DFT results

| compound | system | theory | remark | mean bond length in cation layer 1 (counted from the polarization's positive face) [Å] | mean bond length in cation layer 2 (counted from the polarization's positive face) [Å] | mean bond length in cation layer 3 (counted from the polarization's positive face) [Å] | mean bond length in cation layer 4 (counted from the polarization's positive face) [Å] | mean bond length in cation layer 5 (counted from the polarization's positive face) [Å] | mean bond length in cation layer 6 (counted from the polarization's positive face) [Å] |
|---|---|---|---|---|---|---|---|---|---|
| polar o-phase (Pca21) HfO2 (011) film with 8 layers of metal ions and vacuum on both sides | polar axis c, with 2 × (F⁻ added on the positive face and O replaced by F on the negative face) per 37 Å² cell | r2SCAN+rVV10 | not checked against measurements; it may have no barrier to the lower form; only metastable | 2.074 | 2.125 | 2.125 | 2.139 | 2.145 | 2.138 |